Au-In-Sn compound Au<sub>3</sub>InSn (No. 11) | r2SCAN meta-GGA | average Bader volume of Au: 22.6 Å³ | average Bader volume of In: 18.7 Å³ | average Bader volume of Sn: 20.3 Å³
Ti-Au-Zn compound Ti<sub>2</sub>Au<sub>8</sub>Zn (No. 12) | r2SCAN meta-GGA | average Bader volume of Ti: 9.7 Å³ | average Bader volume of Au: 19.6 Å³ | average Bader volume of Zn: 11.7 Å³
Nb<sub>3</sub>AuC<sub>2</sub> (niobium gold carbide) (No. 194) | r2SCAN meta-GGA | average Bader volume of Nb: 12.3 Å³ | average Bader volume of Au: 23.2 Å³ | average Bader volume of C: 11.6 Å³
Tl<sub>2</sub>CeSnTe<sub>4</sub> (thallium cerium tin telluride) (No. 10) | r2SCAN+rVV10 | average Bader volume of Tl: 31.6 Å³ | average Bader volume of Ce: 22.4 Å³ | average Bader volume of Sn: 24.8 Å³ | average Bader volume of Te: 41.6 Å³
CoNi<sub>3</sub>Si<sub>4</sub> (cobalt nickel silicide) (No. 11) | r2SCAN meta-GGA | average Bader volume of Co: 12.0 Å³ | average Bader volume of Ni: 12.0 Å³ | average Bader volume of Si: 11.6 Å³
Au4SnSb (F-43m) | r2SCAN meta-GGA | average Bader volume of Au: 19.7 Å³ | average Bader volume of Sn: 21.8 Å³ | average Bader volume of Sb: 24.4 Å³
Fe<sub>3</sub>RhO (iron rhodium oxide) (No. 221) | r2SCAN meta-GGA | average Bader volume of Fe: 10.5 Å³ | average Bader volume of Rh: 18.9 Å³ | average Bader volume of O: 7.9 Å³
Hf<sub>3</sub>Pd<sub>2</sub>Si<sub>3</sub> (hafnium palladium silicide) (No. 63) | r2SCAN meta-GGA | average Bader volume of Hf: 14.7 Å³ | average Bader volume of Pd: 18.6 Å³ | average Bader volume of Si: 16.6 Å³
TiNb<sub>5</sub>C<sub>6</sub> (titanium niobium carbide) (No. 12) | r2SCAN meta-GGA | average Bader volume of Ti: 8.0 Å³ | average Bader volume of Nb: 10.8 Å³ | average Bader volume of C: 11.8 Å³
Al6Ge5 (R-3c) | r2SCAN meta-GGA | average Bader volume of Al: 9.7 Å³ | average Bader volume of Ge: 32.6 Å³
ScNb<sub>3</sub>Se<sub>6</sub> (scandium niobium selenide) (No. 193) | r2SCAN meta-GGA | average Bader volume of Sc: 10.8 Å³ | average Bader volume of Nb: 14.7 Å³ | average Bader volume of Se: 26.6 Å³
Y-Pd-In compound YPd<sub>3</sub>In<sub>2</sub> (No. 164) | r2SCAN meta-GGA | average Bader volume of Y: 14.1 Å³ | average Bader volume of Pd: 20.6 Å³ | average Bader volume of In: 18.0 Å³
Sr<sub>5</sub>Sb<sub>4</sub> (strontium antimonide) (No. 64) | r2SCAN+rVV10 | average Bader volume of Sr: 21.7 Å³ | average Bader volume of Sb: 52.1 Å³
MgCuSi<sub>2</sub>O<sub>6</sub> (No. 15) | r2SCAN+U | average Bader volume of Cu: 8.8 Å³ | average Bader volume of Mg: 4.9 Å³ | average Bader volume of Si: 2.8 Å³ | average Bader volume of O: 13.9 Å³
Y2MgFe (P4/mmm) | r2SCAN meta-GGA | average Bader volume of Y: 20.0 Å³ | average Bader volume of Mg: 29.0 Å³ | average Bader volume of Fe: 29.4 Å³
SrGeO<sub>3</sub> (strontium germanate) (No. 14) | r2SCAN meta-GGA | average Bader volume of Sr: 16.8 Å³ | average Bader volume of Ge: 8.5 Å³ | average Bader volume of O: 16.2 Å³